Relaxed structures from a DFT study of interstitial O near the interface of SiO2 on the polar faces of 4H-SiC

They can include metastable forms and reference structures, such as a clean host or a free molecule. Learned potentials proposed many of the starting structures, and made any amorphous part.

A periodic cell (C182H16O127Si240, charge -1, net moment 1 μB), relaxed in HSE06:
565
Lattice="10.6704 11.089 0 -11.524 11.089 0 -0.8096 0.6209 25.9901" pbc="T T T"
C 3.636 15.717 0.515
C -7.926 7.626 0.638
C 0.965 5.291 0.749
C 6.189 6.824 0.677
C -4.943 6.858 0.702
C 3.179 7.579 0.69
C -2.833 9.045 0.697
C 8.29 9.034 0.718
C 7.548 12.124 0.75
C -6.588 12.741 0.69
C 4.511 12.705 0.651
C 0.559 16.383 0.736
C 1.901 2.377 0.819
C -1.075 3.046 0.819
C -1.915 6.07 0.8
C 0.19 8.281 0.817
C -5.787 9.818 0.805
C 5.317 9.794 0.788
C 2.329 10.526 0.776
C -8.764 10.569 0.783
C -0.664 11.197 0.775
C 10.441 11.203 0.794
C -3.551 12.139 0.752
C 1.474 13.454 0.766
C -1.493 14.138 0.809
C -4.476 14.979 0.797
C 6.609 14.97 0.786
C -2.318 17.148 0.828
C -0.233 19.378 0.823
C 4.057 4.597 1.006
Si 3.21 13.971 1.237
Si 2.334 16.937 1.183
Si 2.744 5.85 1.252
Si -3.242 7.327 1.339
Si 4.883 8.049 1.315
Si -6.217 8.085 1.341
Si -4.06 10.333 1.293
Si 7.037 10.313 1.28
Si 5.313 16.212 1.295
Si -3.659 18.401 1.347
Si 0.615 3.578 1.415
Si -2.355 4.319 1.396
Si -0.224 6.581 1.444
Si 1.921 8.785 1.352
Si -1.109 9.494 1.373
Si 4.039 11.014 1.361
Si -7.05 11.051 1.38
Si -10.054 11.749 1.414
Si 1.053 11.725 1.375
Si -4.919 13.273 1.369
Si 6.173 13.251 1.352
Si -7.897 13.95 1.366
Si 0.198 14.657 1.394
Si -2.773 15.404 1.408
Si -5.751 16.216 1.357
Si 1.477 19.912 1.357
Si -1.534 20.588 1.394
Si -1.877 12.448 1.511
Si 9.213 12.449 1.519
Si -0.637 17.669 1.45
C 2.332 16.927 3.134
C 2.729 5.84 3.209
C -3.221 7.319 3.229
C -6.215 8.066 3.224
C 4.892 8.054 3.22
C -4.059 10.312 3.208
C 7.039 10.303 3.201
C 4.042 11.023 3.246
C 6.171 13.231 3.241
C 3.201 13.978 3.167
C 5.305 16.194 3.197
C -3.637 18.402 3.24
C 1.486 19.891 3.246
C 0.622 3.601 3.293
C -2.36 4.354 3.269
C -0.226 6.567 3.302
C 1.907 8.793 3.251
C -1.096 9.516 3.261
C -7.056 11.031 3.263
C -10.049 11.746 3.292
C 1.05 11.748 3.263
C -1.913 12.472 3.345
C -4.921 13.239 3.257
C -7.907 13.95 3.267
C 0.205 14.691 3.272
C -2.776 15.44 3.281
C -5.764 16.201 3.259
C -0.637 17.655 3.303
C -1.517 20.605 3.275
C 9.18 12.469 3.352
Si 4.45 6.334 3.845
Si -4.502 8.569 3.837
Si 6.596 8.56 3.837
Si 4.888 14.468 3.842
Si 1.925 15.206 3.824
Si 4.027 17.424 3.826
Si 0.214 1.888 3.938
Si 2.34 4.118 3.867
Si -0.651 4.84 3.9
Si -3.657 5.593 3.85
Si 1.49 7.071 3.883
Si -1.516 7.801 3.887
Si -7.483 9.302 3.873
Si 3.614 9.29 3.861
Si 0.626 10.017 3.878
Si -2.364 10.746 3.904
Si 8.727 10.742 3.906
Si -5.348 11.517 3.875
Si 5.747 11.507 3.862
Si -8.337 12.244 3.907
Si 2.765 12.255 3.854
Si -0.205 12.975 3.923
Si -3.216 13.718 3.901
Si 7.874 13.716 3.892
Si -6.205 14.472 3.877
Si -1.068 15.925 3.898
Si -4.067 16.683 3.882
Si 1.079 18.156 3.858
Si -1.937 18.888 3.893
Si 0.195 21.107 3.894
C -3.655 5.593 5.744
C 4.457 6.339 5.748
C -4.506 8.562 5.737
C 6.596 8.558 5.74
C 4.889 14.464 5.744
C 1.923 15.209 5.737
C 4.03 17.427 5.73
C 0.203 1.889 5.81
C 2.343 4.116 5.768
C -0.655 4.845 5.779
C 1.486 7.073 5.772
C -1.515 7.805 5.771
C -7.486 9.297 5.767
C 3.611 9.296 5.762
C 0.622 10.027 5.776
C 8.726 10.747 5.786
C -2.37 10.751 5.784
C -5.352 11.502 5.767
C 5.746 11.499 5.756
C -8.339 12.243 5.796
C 2.761 12.255 5.76
C -0.22 12.982 5.799
C -3.221 13.717 5.782
C 7.871 13.716 5.773
C -6.203 14.464 5.772
C -1.073 15.933 5.778
C -4.067 16.683 5.769
C 1.073 18.157 5.753
C -1.934 18.89 5.777
C 0.197 21.109 5.787
Si 0.639 3.622 6.389
Si -2.37 4.357 6.37
Si 2.763 5.842 6.391
Si -0.22 6.576 6.374
Si -3.232 7.324 6.359
Si -6.209 8.061 6.371
Si 4.889 8.062 6.372
Si 1.909 8.797 6.39
Si -1.084 9.528 6.397
Si -4.079 10.273 6.397
Si 7.017 10.27 6.396
Si -7.055 11.015 6.404
Si 4.04 11.018 6.386
Si -10.043 11.746 6.417
Si 1.059 11.752 6.401
Si -1.939 12.48 6.387
Si 9.152 12.477 6.386
Si -4.932 13.222 6.388
Si 6.16 13.219 6.375
Si -7.907 13.972 6.4
Si 3.191 13.974 6.384
Si 0.22 14.712 6.381
Si -2.788 15.446 6.382
Si -5.787 16.199 6.369
Si 5.305 16.194 6.357
Si 2.341 16.927 6.383
Si -0.638 17.662 6.373
Si -3.654 18.414 6.37
Si 1.485 19.88 6.394
Si -1.512 20.613 6.403
C -2.369 4.354 8.247
C -0.216 6.58 8.247
C -3.236 7.33 8.235
C -5.792 16.2 8.25
C 5.299 16.197 8.241
C -0.636 17.668 8.25
C -3.659 18.421 8.245
C 0.642 3.623 8.262
C 2.761 5.841 8.284
C -6.209 8.06 8.267
C 4.891 8.064 8.266
C -9.188 8.793 8.284
C 1.908 8.799 8.279
C -1.085 9.533 8.282
C -4.081 10.276 8.29
C 7.015 10.277 8.288
C -7.058 11.013 8.295
C 4.036 11.018 8.286
C -10.046 11.752 8.301
C 1.055 11.757 8.292
C -1.943 12.477 8.26
C 9.148 12.474 8.257
C -4.937 13.211 8.267
C 6.153 13.211 8.258
C -7.906 13.968 8.293
C 3.189 13.971 8.285
C 0.222 14.714 8.26
C -2.788 15.443 8.259
C 2.334 16.927 8.281
C -1.512 20.62 8.287
Si -1.061 3.101 8.841
Si -1.936 6.112 8.82
Si -4.529 14.944 8.838
Si 6.563 14.942 8.831
Si -2.359 17.202 8.827
Si 1.051 5.345 8.902
Si -4.932 6.827 8.885
Si -7.906 7.562 8.916
Si 3.191 7.569 8.907
Si 0.2 8.299 8.896
Si -2.799 9.042 8.9
Si -5.785 9.778 8.924
Si 5.309 9.782 8.92
Si -8.763 10.518 8.918
Si 2.334 10.522 8.913
Si -0.661 11.263 8.906
Si -3.645 12.003 8.917
Si 7.446 12.003 8.913
Si -6.636 12.734 8.94
Si 4.456 12.736 8.938
Si -9.613 13.485 8.92
Si 1.486 13.487 8.923
Si -1.479 14.191 8.851
Si -7.486 15.694 8.911
Si 3.608 15.693 8.915
Si 0.628 16.432 8.911
Si -5.358 17.92 8.89
Si -0.227 19.387 8.903
Si -3.227 20.133 8.905
Si -1.093 22.351 8.908
C -1.053 3.088 10.696
C -1.939 6.118 10.666
C -1.47 14.18 10.71
C -4.54 14.934 10.687
C 6.551 14.933 10.68
C -2.361 17.209 10.675
C 1.048 5.341 10.802
C -4.933 6.827 10.782
C -7.905 7.564 10.82
C 3.194 7.576 10.804
C 0.193 8.293 10.785
C -2.802 9.042 10.794
C -5.787 9.779 10.826
C 5.307 9.785 10.824
C -8.768 10.52 10.804
C 2.327 10.525 10.801
C -11.768 11.271 10.797
C -0.668 11.272 10.797
C -3.644 12.009 10.826
C 7.448 12.009 10.822
C -9.616 13.494 10.817
C 1.481 13.497 10.829
C -7.482 15.695 10.809
C 3.61 15.695 10.822
C 0.624 16.429 10.821
C -5.359 17.92 10.786
C -0.233 19.382 10.792
C -3.231 20.133 10.798
C -6.639 12.732 10.862
C 4.451 12.736 10.868
Si -2.37 4.351 11.081
Si -2.791 15.441 11.091
Si -1.515 1.423 11.445
Si 0.596 3.616 11.426
Si -5.328 5.09 11.384
Si 2.766 5.85 11.412
Si -0.26 6.558 11.383
Si -3.217 7.296 11.381
Si -9.2 8.796 11.418
Si 1.896 8.8 11.409
Si -1.084 9.539 11.389
Si -4.077 10.277 11.436
Si 7.017 10.279 11.437
Si -10.053 11.761 11.397
Si 1.044 11.763 11.405
Si -4.918 13.251 11.45
Si 6.176 13.251 11.447
Si -5.754 16.181 11.383
Si -0.686 17.648 11.398
Si -3.644 18.387 11.387
Si -1.513 20.629 11.393
Si -6.198 8.057 11.461
Si 4.897 8.063 11.458
Si -7.074 10.994 11.479
Si 4.019 10.996 11.481
Si -1.936 12.512 11.452
Si -7.919 13.983 11.475
Si 3.172 13.988 11.499
Si 0.176 14.708 11.456
Si 2.337 16.93 11.451
C -2.364 4.334 12.803
C -2.787 15.426 12.813
C -5.282 5.08 13.264
C 2.786 5.867 13.29
C -0.29 6.528 13.282
C -3.199 7.266 13.275
C -9.221 8.794 13.292
C 1.873 8.795 13.282
C -1.085 9.554 13.257
C -4.081 10.278 13.321
C 7.014 10.28 13.324
C -10.051 11.763 13.251
C 1.044 11.765 13.262
C -5.71 16.171 13.263
C -0.716 17.619 13.299
C -3.628 18.356 13.281
C -1.512 20.644 13.261
C -1.519 1.45 13.418
C 0.557 3.618 13.359
C -6.183 8.053 13.402
C 4.911 8.057 13.401
C -7.079 10.979 13.403
C 4.012 10.976 13.406
C -1.945 12.54 13.426
C -4.908 13.268 13.384
C 6.19 13.265 13.379
C -7.939 14.002 13.421
C 0.133 14.713 13.409
C 2.355 16.946 13.355
C 3.151 14.009 13.463
Si -0.902 4.786 13.82
Si -3.459 5.433 13.782
Si -1.505 7.811 13.837
Si -1.335 15.879 13.843
Si -3.891 16.523 13.788
Si -1.934 18.902 13.845
Si -2.743 2.879 13.863
Si 2.254 4.195 13.925
Si -6.545 6.297 13.917
Si 4.541 6.298 13.896
Si 1.422 7.062 13.859
Si -4.438 8.524 13.949
Si -10.484 10.046 13.874
Si 0.612 10.043 13.877
Si -2.372 10.773 13.92
Si 8.724 10.774 13.921
Si -8.369 12.236 13.947
Si -3.172 13.969 13.871
Si 0.991 18.159 13.892
Si 0.222 1.874 13.966
Si 6.656 8.525 13.953
Si -7.545 9.215 14.035
Si 3.542 9.209 14.039
Si -5.356 11.518 13.964
Si 5.736 11.518 13.964
Si 2.727 12.234 13.962
Si -0.208 12.959 13.991
Si -6.187 14.507 13.95
Si 4.919 14.503 13.957
Si 1.814 15.286 14.039
C -2.37 4.402 15.118
C -2.81 15.494 15.13
H 1.277 7.124 15.306
H 0.834 18.232 15.34
O 2.017 4.526 15.5
O -6.307 6.165 15.546
O 4.728 6.165 15.53
O -1.568 7.942 15.468
O -10.436 10.22 15.516
O 0.66 10.21 15.522
O -2.368 10.51 15.549
O -1.997 19.035 15.476
O 0.419 1.667 15.626
O -4.118 8.561 15.578
O 6.978 8.562 15.584
O 8.725 10.513 15.551
O -5.449 11.527 15.581
O 5.626 11.538 15.58
O -8.585 12.125 15.577
O 2.51 12.112 15.59
O -6.065 14.729 15.583
O 5.083 14.723 15.586
O -7.771 8.944 15.656
O 3.29 8.92 15.655
O -0.013 12.741 15.651
O 1.552 15.587 15.653
Si -2.624 9.001 16.111
Si -3.053 20.095 16.12
H -2.38 4.443 16.203
Si -10.011 11.642 16.201
Si 1.087 11.627 16.218
H -2.829 15.534 16.214
Si -6.42 16.01 16.508
Si 4.748 16.006 16.513
H -0.754 1.777 17.014
Si 2.308 5.129 16.958
O 2.346 6.742 17.093
Si 3.008 8.234 17.119
Si -8.049 8.27 17.121
Si 5.74 11.845 17.147
Si -5.324 11.871 17.141
H -1.148 12.86 17.107
Si 1.963 16.238 17.087
O 2.02 17.852 17.085
O -4.086 12.885 17.323
O 6.965 12.867 17.357
O -7.748 15.681 17.371
O 3.438 15.661 17.391
O -5.34 16.382 17.643
O -4.846 5.287 17.652
O -2.388 8.958 17.679
O -6.659 12.616 17.683
O 4.402 12.574 17.714
O -2.807 20.047 17.688
O 4.46 8.178 17.817
O -9.907 11.499 17.802
O 1.2 11.491 17.819
O -1.131 1.545 17.87
O 1.248 4.362 17.899
O -6.623 8.256 17.863
O 5.98 10.409 17.866
O -5.085 10.456 17.901
O -9.082 9.104 18.046
O -1.529 12.66 17.97
O 2.019 9.094 18.072
O 1.067 15.705 18.32
Si -2.941 13.279 18.392
Si 8.159 13.264 18.367
O -2.404 3.8 18.465
O -2.834 14.902 18.494
O -2.205 6.504 18.692
Si -5.565 9.129 18.699
Si 5.507 9.07 18.651
O -2.628 17.596 18.73
Si -2.76 8.01 18.927
Si -9.657 10.333 18.929
Si -3.184 19.104 18.94
O 6.729 8.086 19.03
Si 1.44 10.327 18.955
O -4.369 8.108 19.053
Si 4.085 13.317 19.123
Si -7.074 13.356 19.066
O -8.655 13.672 19.115
Si -5.24 5.038 19.245
Si -5.728 16.173 19.244
Si 1.677 3.648 19.291
O 2.529 13.715 19.279
O -6.201 14.645 19.405
O 5.022 14.58 19.399
Si -2.424 5.085 19.455
Si -2.884 16.18 19.488
H -6.281 5.942 19.723
O 0.028 10.059 19.682
Si 1.436 14.833 19.65
H -6.733 17.115 19.718
O -0.393 21.123 19.65
O -3.39 12.614 19.795
O 7.783 12.602 19.791
O 0.411 2.934 19.996
O 4.821 9.552 20.015
O -3.892 5.215 20.124
O -6.228 9.634 20.075
O -8.617 10.665 20.148
O -4.369 16.308 20.114
O 2.138 4.902 20.195
O -2.104 8.627 20.242
O 2.488 10.67 20.164
O -6.656 12.321 20.219
O 4.513 12.254 20.246
O 0.072 14.147 20.182
O -2.533 19.732 20.262
O -1.304 4.865 20.588
Si 4.037 10.783 20.684
Si -7.084 10.851 20.691
O -1.797 15.963 20.656
Si -1.067 9.712 20.826
Si -1.463 20.803 20.817
O 1.995 15.78 20.869
Si -0.473 3.606 21.191
O -1.929 11 21.308
O 9.255 11.017 21.322
Si -2.89 12.305 21.296
Si 8.275 12.308 21.294
Si -0.965 14.727 21.296
O -1.503 2.504 21.749
Si 1.741 5.332 21.694
O 1.067 6.796 21.701
O -1.984 13.574 21.746
O 0.623 17.824 21.759
O -0.346 9.002 22.073
O -0.7 20.112 22.064
O 0.618 4.243 22.229
O 4.531 10.751 22.224
O -4.222 12.149 22.228
O 6.946 12.084 22.207
Si 1.223 16.373 22.173
O -6.657 10.892 22.256
O 3.162 5.312 22.441
O -0.025 15.35 22.479
Si 0.151 7.628 22.757
Si -0.244 18.747 22.768
Si 5.654 11.573 23.075
Si -5.533 11.72 23.11
O -1.142 6.704 23.163
O -1.543 17.88 23.231
O 2.105 16.637 23.502
O 4.864 12.733 23.849
O -6.313 12.943 23.84
Si 3.732 5.463 23.942
O -6.271 17.163 24.046
O 0.702 19.059 24.048
O -2.27 4.451 24.141
O 1 7.95 24.056
O -2.662 15.539 24.126
O 3.537 14.749 24.232
O -6.031 5.976 24.327
O -7.188 8.163 24.272
O -4.487 8.329 24.282
O 4.123 8.385 24.306
O -2.444 10.44 24.336
O 6.212 10.684 24.288
O -5.001 10.774 24.307
O -1.721 13.129 24.346
O -4.721 19.361 24.301
O -1.297 2.052 24.354
O 2.339 9.869 24.431
O -8.684 10.143 24.37
O 0.012 11.199 24.366
O -11.058 11.274 24.363
O 2.28 12.473 24.354
O -8.876 12.718 24.394
O -2.767 21.495 24.369
Si -1.51 5.873 24.488
O -7.703 15.048 24.503
Si -1.911 16.956 24.498
Si 3.229 16.254 24.614
O 2.731 6.419 24.741
Si -5.798 7.514 24.825
Si 5.41 7.539 24.768
Si 2.501 8.194 24.765
Si -8.664 8.582 24.781
Si -3.849 9.76 24.83
Si 3.642 13.246 24.753
Si -7.504 13.49 24.799
Si 7.356 9.709 24.85
Si 1.539 11.134 24.907
Si -9.56 11.359 24.933
Si -1.441 11.624 24.901
Si 9.672 11.65 24.923
Si -2.278 3.12 25.086
Si -2.696 14.205 25.076
O -0.123 5.656 25.331
O -0.498 16.756 25.312
O -2.562 6.769 25.353
O -4.044 13.224 25.366
O 7.058 13.213 25.369
O -2.948 17.823 25.389
H 1.056 3.023 25.713
H -0.613 8.847 25.713
H 4.456 10.397 25.686
H -6.632 10.46 25.704
H 0.584 14.075 25.661
H -5.286 15.62 25.692
H 5.834 15.58 25.681
H -1.064 19.955 25.72
